## Ga3InSb4 (#121), I-42m order
r2SCAN meta-GGA results
theoretical density: 5.545 g/cm³
⟨d_NN⟩: 2.682 Å
lattice parameter along the a axis: 6.245 Å
unit-cell edge length c: 24.91 Å